Computed values

| Compound | Space group | Method | Absorption of a small sphere in water (400 to 700 nm) [μm²/μm³] | Absorption of a small sphere in water (700 to 1350 nm) [μm²/μm³] |
|---|---|---|---|---|
| MoRhPd | I4mm | DFT (r2SCAN) | 9.0 | 2.4 |
| CsCl-type TbCd | - | DFT (r2SCAN) | 18 | 6.2 |
| scandium iridium boride Sc3IrB7 | Cmcm, #63 | DFT (r2SCAN) | 13 | 6.9 |
| intermetallic Ti6IrCu | I4/mmm, #139 | DFT (r2SCAN) | 14 | 4.1 |
| intermetallic HfZrNi4In2 | P-6m2, #187 | DFT (r2SCAN) | 12 | 7.8 |
| intermetallic La2Ag5Zn5 | Pmmm, #47 | DFT (r2SCAN) | 26 | 3.9 |
| intermetallic CaAg3Au | I4mm, #107 | DFT (r2SCAN) | 39 | 5.3 |
| lanthanum palladium antimonide LaPd4Sb | Cmmm, #65 | DFT (r2SCAN) | 22 | 5.5 |
| Zr6O2N | Pnnm, #58 | DFT (r2SCAN) | 14 | 4.9 |
| intermetallic BaPtGa2 | Cmcm, #63 | DFT (r2SCAN) | 24 | 6.2 |
| LaHfZn2 | P4/mmm | DFT (r2SCAN) | 13 | 4.7 |
| intermetallic CaY5Ru4 | P4/mmm, #123 | DFT (r2SCAN) | 22 | 7.7 |
| calcium silver indium nitride Ca4AgInN2 | Amm2, #38 | DFT (r2SCAN) | 27 | 8.8 |
| MnP-type IrSi | Pnma | DFT (r2SCAN) | 6.5 | 6.1 |
| intermetallic Ru2PdAl3 | Cmmm, #65 | DFT (r2SCAN) | 16 | 7.7 |
| intermetallic MgGa8 | I4/mmm, #139 | DFT (r2SCAN) | 2.3 | 0.69 |